Calculated properties

Calculations on ordered GeSe0.25S0.75(-112) [P-1] (outermost layer 2 S, subsurface Se, from the bulk band edges) with r2SCAN+rVV10 yield an E_vac − E_VBM of 5.4 eV.
Calculations on Ga3Sr3N5(010) [P-1] (outermost layer N, subsurface Sr, from the bulk band edges) with r²SCAN yield an E_vac − E_VBM of 3.4 eV.
With r²SCAN, we obtain for the (110) surface of Ba2TbNbO6 [I4/m] (ending in O over 2 Ba, from the bulk band edges) (remark: 4f levels left out) an E_vac − E_VBM of 4.2 eV.
Calculations on defect spinel Ti3Zn2O8(210) (outermost layer O (out of TiO), subsurface O, Zn, TiO3, Ti (out of TiO) and 3 O, from the bulk band edges) with r²SCAN yield an E_vac − E_VBM of 7.9 eV.
With r²SCAN, we obtain for CuBaF4(010) [Cmc2_1] (outermost layer F, subsurface F and Ba, from the bulk band edges) an E_vac − E_VBM of 6.2 eV.
With r²SCAN, we obtain for chalcopyrite ZnSiAs2(101) [I-42d] (outermost layer half a plane of As, subsurface Zn, from the bulk band edges) an E_vac − E_VBM of 4.8 eV.
With HSE, we obtain for the (001) surface of Sr3Fe2WO9 [C2/m] (ending in half a plane of Fe2O2 over O, from the bulk band edges) an E_vac − E_VBM of 5.8 eV.
With HSE, we obtain for Sr5As3O12F(10-11) [P6_3/m] (outermost layer half a plane of O, subsurface Sr, O, half a plane of O and SrAsO, from the bulk band edges) an E_vac − E_VBM of 7.1 eV.
Calculations on BaPb2C2O6F2(01-12) [R-3m] (outermost layer F, subsurface PbO and C, from the bulk band edges) with r2SCAN+rVV10 yield an E_vac − E_VBM of 6.5 eV.
With r²SCAN, we obtain for the (110) surface of chalcopyrite AgAlS2 [I-42d] (ending in S over AgAl, from the bulk band edges) an E_vac − E_VBM of 6.4 eV.
Calculations on YLaO3(120) [Imma] (outermost layer O, subsurface LaYO, from the bulk band edges) with HSE yield an E_vac − E_VBM of 5.5 eV.
With r2SCAN+rVV10, we obtain for Ga2Mg2Se5(0001) [P-3m1] (outermost layer Se, subsurface Ga, from the bulk band edges) an E_vac − E_VBM of 5.3 eV.
With HSE, we obtain for RbSmC2O6(110) [C2/c] (outermost layer O, subsurface Rb, from the bulk band edges) (remark: 4f levels left out) an E_vac − E_VBM of 7.7 eV.
With r²SCAN, we obtain for W2GdKO8(11-2) [C2/c] (outermost layer 2 O, subsurface O, from the bulk band edges) an E_vac − E_VBM of 7.5 eV.
Calculations on AlBiS3(001) [P2_1/c] (outermost layer S, subsurface Al, from the bulk band edges) with r2SCAN+rVV10 yield an E_vac − E_VBM of 6.1 eV.
Calculations on the (100) surface of Ba3Sc2O5F2 [I4/mmm] (ending in Ba3Sc2O5F2 over Ba3Sc2O5F2, from the bulk band edges) with r²SCAN yield an E_vac − E_VBM of 4.2 eV.
With r²SCAN, we obtain for InBiO3(001) [Pnma] (outermost layer 2 O, subsurface O, from the bulk band edges) an E_vac − E_VBM of 5.8 eV.
With HSE, we obtain for Ca4GeN4(001) [P-1] (outermost layer Ca, subsurface CaN, from the bulk band edges) an E_vac − E_VBM of 2.9 eV.
With r²SCAN, we obtain for RuAgO3(0001) [R-3] (outermost layer Ag, subsurface 3 O, from the bulk band edges) an E_vac − E_VBM of 4.8 eV.
Calculations on the (10-1) surface of MnIn2Zr2S6 [C2/m] (ending in 3 S over MnIn2Zr2, from the bulk band edges) with r²SCAN yield an E_vac − E_VBM of 4.5 eV.
With r²SCAN, we obtain for V2Ti2GaSe8(011) [Imm2] (outermost layer Ga, subsurface Se, from the bulk band edges) an E_vac − E_VBM of 5.7 eV.
Calculations on the (010) surface of C14H16N2O8Zn [P-1] (ending in half a plane of H over O and CH, from the bulk band edges) with HSE yield an E_vac − E_VBM of 7.6 eV.
With r²SCAN, we obtain for double perovskite Ca3TeO6(001) (outermost layer O, subsurface O and CaTe, from the bulk band edges) an E_vac − E_VBM of 6.2 eV.
With r2SCAN+U, we obtain for K2Mn(SO4)2·2H2O(010) [P-1] (outermost layer H, subsurface O, from the bulk band edges) an E_vac − E_VBM of 5.9 eV.